Compound & Symmetry & Case & Method & Result \\
\hline
Zr2LaKO6 & P4/mmm, No. 123 & lattice fixed to that of KLaTi2O6 & DFT (PBE) & calculated E_g (direct) 3.204 eV \\
ZnCu5 & P-3m1, No. 164 & - & DFT (PBEsol) & DOS near E_F (about ±0.2 eV) 0.296 states/eV per atom \\
white tin (tin) & - & (001)-plane biaxial strain: +2%, cell clamped out of plane & GFN1-xTB (tight binding) & softest optical mode frequency at q = 0 (negative if unstable) -53.83 cm^-1 \\
Mn5GeSi2 & Amm2 & - & DFT (PBE) & largest atomic spin magnetic moment 2.940 μ_B \\